Computed values

With ωB97X-D3(BJ), we obtain for gaseous LaBr2(NH2)⁺ (doublet, cation of: amidodibromolanthanum) a shortest La-Br distance (center to ligand) of 2.648 Å, a longest La-Br distance (center to ligand) of 2.690 Å, a La-N distance of 2.491 Å, a Br-La-Br angle of 109 degrees, a smallest Br-La-N angle of 69 degrees and a largest Br-La-N angle of 98 degrees.